Calculated properties

At the PET-OMat-S (machine-learned potential) level, Ni₃Cu₂La (space group P6/mmm) shows an energy of mixing from LaNi5 and LaCu5 in the P6/mmm structure of -26.30 meV/atom.